Simulation summary

We ran MACE-MPA-0 (machine-learned potential) on CoNi₄Si₁₀ (C2/m) (+3% [010] uniaxial strain) and found that its V/N is 13.5 Å^3/atom.
We ran r2SCAN on TaGe₂ (tantalum digermanide) (P6₂22) and found that its mass density is 11.26 g/cc, its mean nearest-neighbor separation is 2.660 Å, its length of lattice vector a is 4.972 Å, its c-axis lattice parameter is 6.742 Å and its minimum pair distance r_min around Ta sites is 2.674 Å. When it is measured, the density is 11.392 g/cm³ (CrSi2 type, X-ray density) and a = 4.943 Å (CrSi2 type).
We ran GLLB-SC on dolomite-type CdMgC₂O₆ and found that its calculated energy gap is 6.51 eV.
When Co₂Ag₃Al (P2/m) is calculated with PBEsol, the Al-site bond length averaged over the 12 nearest neighbours is 2.671 Å.